Within r2SCAN+rVV10, ZnK₂Se₂ in Ibam is found to have a mass density of 3.49 g/cc, a formation energy ΔEcp relative to the most competing phases of -46 meV atom⁻¹ and a cohesive energy of the solid of 3.01 eV/atom.

yttrium(III) telluride (Y₂Te₃) in R3̄m was studied in DFT (PBE), where its computed direct band gap equals 1.80 eV.